Calculated properties

At the r2SCAN+SOC level, the (100) surface of Sc₂Cr₂CSi₂ [C2/m] (film 4.2 angstroms in thickness) shows a density of states N(E) averaged over approximately EF ± 0.2 eV of 0.625 states/eV per atom, a maximum local spin moment of 3.148 Bohr magnetons and a max. abs. orbital moment on a single atom of 0.017 Bohr magnetons. According to DFT (LDA), the (100) surface of IrPdGe₂ [Pmn2₁] (film 5.4 angstroms in thickness) has a density of states N(E) averaged over approximately EF ± 0.2 eV of 0.410 states/eV per atom. According to HSE03, the (001) surface of Sc₂Ge [P4/nmm] (film 14.8 angstroms in thickness) has a density of states N(E) averaged over approximately EF ± 0.2 eV of 0.342 states/eV per atom. According to MS-PBEl, the (101) surface of YbPb [P4/mmm] (film 11.0 angstroms in thickness) has a density of states N(E) averaged over approximately EF ± 0.2 eV of 0.494 states/eV per atom.